{"formula": "hydroxylated monoclinic HfO2(-111) at 2.3 terminal and 2.3 bridging OH per 100 Å², after adsorbing 1.5 HCl per 100 Å²", "case": "1.31 nm² cell", "xc": "RPBE//r2SCAN+rVV10", "ΔV_vac relative to the unmodified surface, referenced to the bulk-like potential in the slab interior [eV]": 0.35}